DFT results

Nb5N6(0001) (P63/mcm) on LiO(0001) (P63/mmc); r2SCAN+rVV10 (remark: this method failed a lab check: work of separation); work of separation (WoS) 4.51 J m-2
BN(0001) (P63/mmc) on GaS(0001) (P63/mmc); r2SCAN+rVV10; work of separation (WoS) 0.295 J m-2; d_min (film–substrate) 3.17 angstrom; interface dipole Δ -0.140 eV
SnSe2(0001) (P-3m1) on LuPO4(100) (I41/amd); r2SCAN+rVV10; work of separation (WoS) 0.298 J m-2; d_min (film–substrate) 3.02 angstrom; interface dipole Δ 0.0558 eV
Pnma MoO3(100) on P63mc MgTe(11-20); r2SCAN+rVV10; work of separation (WoS) 0.346 J m-2; d_min (film–substrate) 2.01 angstrom; interface dipole Δ 0.543 eV
As2O5(110) (P212121) on B(10-11) (R-3m); r2SCAN+rVV10; work of separation (WoS) 3.10 J m-2; d_min (film–substrate) 1.38 angstrom; interface dipole Δ 1.63 eV
Rh(110) (Fm-3m) on ZrSi2(010) (Cmcm), lattice match 2; r2SCAN+rVV10; work of separation (WoS) 5.58 J m-2; d_min (film–substrate) 2.30 angstrom; work function difference (Rh minus ZrSi2) -0.824 eV
Pm-3m NiAl(110) on P63/mmc InGaO3(11-20); r2SCAN+rVV10 (remark: this method failed a lab check: work of separation); work of separation (WoS) 1.82 J m-2
AlB2(0001) (P6/mmm) on HfB2(10-11) (P6/mmm); r2SCAN+rVV10; work of separation (WoS) 3.36 J m-2; d_min (film–substrate) 1.81 angstrom; work function difference (AlB2 minus HfB2) 1.69 eV
CrO2(100) (P42/mnm) on V(100) (Im-3m), lattice match 2; r2SCAN+rVV10; work of separation (WoS) 4.71 J m-2; d_min (film–substrate) 1.74 angstrom; work function difference (CrO2 minus V) 2.59 eV
AlN(0001)A (P63mc) on SrMg2N2(0001) (P-3m1); r2SCAN+rVV10; work of separation (WoS) 2.44 J m-2; d_min (film–substrate) 1.93 angstrom; interface dipole Δ 0.185 eV
P42/nmc HfO2(001) on Pa-3 SrN2O6(100); r2SCAN+rVV10; work of separation (WoS) 0.629 J m-2; d_min (film–substrate) 2.41 angstrom; interface dipole Δ -0.255 eV
Al2O3(0001) (R-3c) on IrF3(0001) (R-3c); r2SCAN+rVV10; work of separation (WoS) 2.67 J m-2; d_min (film–substrate) 1.84 angstrom; interface dipole Δ -0.957 eV
MnSb(10-11) (P63/mmc) on BaTe3(100) (P-421m); r2SCAN+rVV10 (remark: this method failed a lab check: work of separation); work of separation (WoS) 1.31 J m-2
ZrN(100) (Fm-3m) on Cr(100) (Im-3m); r2SCAN+rVV10; work of separation (WoS) 1.80 J m-2; d_min (film–substrate) 2.17 angstrom; work function difference (ZrN minus Cr) -1.60 eV
ZrO2(110) (P21/c) on PrBr3(11-20) (P63/m); r2SCAN+rVV10; work of separation (WoS) 0.277 J m-2; d_min (film–substrate) 3.01 angstrom; interface dipole Δ 0.243 eV
SrF2(110) (Fm-3m) on BaTiO3(100) (Amm2), lattice match 2; r2SCAN+rVV10; work of separation (WoS) 1.40 J m-2; d_min (film–substrate) 1.99 angstrom; interface dipole Δ -1.16 eV